Calculated properties

When La<sub>4</sub>Ga<sub>3</sub>Tl (Pmm2, No. 25) is calculated with DFT-PBEsol, the density of states within about 0.4 eV of the Fermi level is 1.130 states/eV per atom.
When Zn replacing Ta (6-fold site) in TaN (tantalum nitride) (P-62m, No. 189) (site fraction 1/18) is calculated with optPBE-vdW, the density of states within about 0.4 eV of the Fermi level is 0.160 states/eV per atom.
When Ba3SrRh4Co4Sn8 (I4mm) is calculated with DFT-PBEsol, the density of states within about 0.4 eV of the Fermi level is 0.833 states/eV per atom, the highest zone-centre vibration of the computed cell is 219.6 cm⁻¹ and the energy of mixing from BaRhCoSn2 and SrRhCoSn2 in the P4/nmm structure is 1.010 meV/atom.
When a neutral Au-on-Sc antisite defect (next to 4 Au, 4 Pt and 6 Sc) in Sc<sub>4</sub>PtAu<sub>3</sub> (Pmmm, No. 47) (32-atom supercell) is calculated with DFT-PBEsol, the density of states within about 0.4 eV of the Fermi level is 0.648 states/eV per atom.
When a neutral Ti-on-Nb antisite in TiNbC2 (P4/mmm) (32-atom cell) is calculated with DFT (r2SCAN), the density of states within about 0.4 eV of the Fermi level is 0.276 states/eV per atom.
We ran HSEsol on a neutral N-site vacancy (site 2 of 3) in Ga<sub>4</sub>N<sub>3</sub>As (Pmn2<sub>1</sub>, No. 31) (32-atom supercell) and found that its density of states within about 0.4 eV of the Fermi level is 0.108 states/eV per atom.
When Bi replacing Cu in Cu<sub>2</sub>SnTe<sub>3</sub> (Cm, No. 8) (site fraction 1/10) is calculated with DFT-PBEsol, the density of states within about 0.4 eV of the Fermi level is 0.391 states/eV per atom.
When WSnS<sub>4</sub> (Cm, No. 8) is calculated with rVV10, the density of states within about 0.4 eV of the Fermi level is 0.386 states/eV per atom.